{"formula": "O_i point defect near the interface of a-Al2O3 on a-InGa3Zn2O8", "case": "5.8 Å from interface 1 on the amorphous InGa3Zn2O8 side, 1 O neighbours at q = +2, 1 Ga, 2 In and 1 Zn neighbours at q = -2", "xc": "HSE06", "remark": "one site in one model; the defect moves or rebonds away from this site; its depth differs with its charge; this method missed its lab check; includes rebonding", "1D configuration coordinate offset ΔQ, charge states 0/-2 [amu^½ Å]": 15.0}
{"formula": "monoclinic zirconia", "case": "Ni_{Zr} center, spin-polarized, total moment 2 μB at charge state -2 and 1 μB at charge state -3", "xc": "HISS", "mass-weighted lattice relaxation ΔQ between the -2 and -3 charge states [amu^½ Å]": 7.45, "largest shift in atomic position between the relaxed -2 and -3 charge states [Å]": 0.90}
{"formula": "diamond cubic Si", "sg": "Fd-3m", "case": "Bi on Si's site next to Bi on Si's site, net spin 1 μB at charge +1 and 0 μB at charge 0", "xc": "HISS", "remark": "one charge is never the lowest (negative U); it has rearranged away from the named sites; the pair isn't bound at some charges", "mass-weighted lattice relaxation ΔQ between the +1 and 0 charge states [amu^½ Å]": 13.95, "largest shift in atomic position between the relaxed +1 and 0 charge states [Å]": 0.81}
{"formula": "rutile SnO2", "sg": "P42/mnm", "case": "vacancy of O, net spin 0 μB at charge +2 and 1 μB at charge +1", "xc": "r²SCAN", "mass-weighted lattice relaxation ΔQ between the +2 and +1 charge states [amu^½ Å]": 2.99, "largest shift in atomic position between the relaxed +2 and +1 charge states [Å]": 0.14}
{"formula": "tetragonal strontium titanate", "sg": "I4/mcm", "case": "Os_{Ti} center, spin-polarized, total moment 3 μB at charge state +1 and 2 μB at charge state 0", "xc": "HISS", "remark": "depends on the cell's size; may include a distortion of the host itself", "mass-weighted lattice relaxation ΔQ between the +1 and 0 charge states [amu^½ Å]": 1.43, "largest shift in atomic position between the relaxed +1 and 0 charge states [Å]": 0.08}
{"formula": "O_i point defect near the interface of a-HfO2 on a-In2O3", "case": "1.1 Å into the amorphous In2O3 from interface 2, bonded to 2 In + 1 O at charge +2, bonded to 1 Hf + 3 In at charge -2", "xc": "HSE06", "remark": "one site in one model; a metastable level; the glass itself may hold the carrier; includes a wider rearrangement of the stack; the defect moves or rebonds away from this site; not converged with the cell's size; this method missed its lab check; includes rebonding", "1D configuration coordinate offset ΔQ, charge states -1/-2 [amu^½ Å]": 18.9}
{"formula": "near-interface O interstitial in the m-HfO2(001)/a-SiO2 stack", "case": "at a depth of 0.1 Å from interface 1 in m-HfO2, coordination 1 O at q = +2, 2 Si at q = -2", "xc": "HSE06", "remark": "one site in one model; a metastable level; includes a wider rearrangement of the stack; the defect moves or rebonds away from this site; not converged with the cell's size; its depth differs with its charge; this method missed its lab check; includes rebonding", "1D configuration coordinate offset ΔQ, charge states +2/+1 [amu^½ Å]": 22.2}
{"formula": "2H-tungsten disulfide", "sg": "P63/mmc", "case": "H_{i} center, overall spin moment 0 μB when the defect charge is +1, 1 μB when it is 0, metastable arrangement when it is +1", "xc": "r²SCAN", "mass-weighted lattice relaxation ΔQ between the +1 and 0 charge states [amu^½ Å]": 2.23, "largest shift in atomic position between the relaxed +1 and 0 charge states [Å]": 1.14}
{"formula": "N_O defect near the interface between amorphous Al2O3 and the amorphous In3GaZn2O8 beneath it", "case": "6.9 Å deep in the a-In3GaZn2O8 layer measured from interface 1, bonded to 1 Ga, 1 In and 2 Zn", "xc": "HSE06", "remark": "one site in one model; a metastable level; the glass itself may hold the carrier; includes a wider rearrangement of the stack; not converged with the cell's size; this method missed its lab check; includes rebonding", "1D configuration coordinate offset ΔQ, charge states +1/0 [amu^½ Å]": 24.6}
{"formula": "zinc-blende ZnS", "sg": "F-43m", "case": "N on S's site, net spin 1 μB at charge 0 and 0 μB at charge -1", "xc": "r²SCAN", "remark": "one charge would lose its carrier to a band", "mass-weighted lattice relaxation ΔQ between the 0 and -1 charge states [amu^½ Å]": 5.78, "largest shift in atomic position between the relaxed 0 and -1 charge states [Å]": 0.64}
{"formula": "beta-gallium oxide", "case": "nearest-neighbor Li_{Ga}–H_{i} pair, at the Ga site with 4 O neighbors (average distance 1.84 Å), spin moment 1 μB in the +2 charge state and 2 μB in the +1 charge state", "xc": "HSE06", "remark": "the same atoms are lower as another defect", "mass-weighted lattice relaxation ΔQ between the +2 and +1 charge states [amu^½ Å]": 3.95, "largest shift in atomic position between the relaxed +2 and +1 charge states [Å]": 0.58}
{"formula": "an As vacancy near the interface of Al2O3 on In0.5Ga0.5As(110)", "case": "0.6 Å into the In0.5Ga0.5As from interface 1, the upper (110) face of In0.5Ga0.5As against Al2O3, at a site bonded to 1 Al + 2 Ga + 1 In", "xc": "HSE06", "remark": "one site in one model; includes a wider rearrangement of the stack; not converged with the cell's size; this method missed its lab check; includes rebonding", "1D configuration coordinate offset ΔQ, charge states +1/-1 [amu^½ Å]": 31.8}
{"formula": "zinc oxide", "case": "Sb_{Zn} center, spin-polarized, total moment 1 μB at charge state +2 and 0 μB at charge state +1", "xc": "HISS", "remark": "one charge is never the lowest (negative U)", "mass-weighted lattice relaxation ΔQ between the +2 and +1 charge states [amu^½ Å]": 4.73, "largest shift in atomic position between the relaxed +2 and +1 charge states [Å]": 0.30}
{"formula": "cubic Y2O3", "sg": "Ia-3", "case": "Fe on Y's site, on the Y site with 6 O neighbours at a mean 2.28 Å, net spin 5 μB at charge 0 and 4 μB at charge -1", "xc": "r²SCAN", "mass-weighted lattice relaxation ΔQ between the 0 and -1 charge states [amu^½ Å]": 1.78, "largest shift in atomic position between the relaxed 0 and -1 charge states [Å]": 0.18}
{"formula": "4H-SiC", "sg": "P63mc", "case": "C on Si's site next to Mg on Si's site, on the quasi-cubic site of Si and the quasi-cubic site of Si, net spin 1 μB at charge -1 and 0 μB at charge -2", "xc": "DD-r²SCAN", "mass-weighted lattice relaxation ΔQ between the -1 and -2 charge states [amu^½ Å]": 0.79, "largest shift in atomic position between the relaxed -1 and -2 charge states [Å]": 0.08}
{"formula": "bixbyite indium oxide", "sg": "Ia-3", "case": "nearest-neighbor N_{O}–v_{O} pair, overall spin moment 1 μB when the defect charge is +2, 0 μB when it is +1, metastable arrangement when it is +1", "xc": "HISS", "remark": "one charge is never the lowest (negative U)", "mass-weighted lattice relaxation ΔQ between the +2 and +1 charge states [amu^½ Å]": 3.52, "largest shift in atomic position between the relaxed +2 and +1 charge states [Å]": 0.39}